First-principles data

Formula; System; Method; Average effective coordination number of Y; Average length of bonds to Y [angstrom]; Average effective coordination number of Hf; Average length of bonds to Hf [angstrom]; Average effective coordination number of P; Average length of bonds to P [angstrom]
Y,P co-doped antipolar orthorhombic Pbca HfO2 with 3.12% Y and 3.12% P on the cation sites; stress-free, one quasi-random Hf30YPO64 cell; r²SCAN+rVV10; 6.8; 2.255; 6.7; 2.129; 4.0; 1.562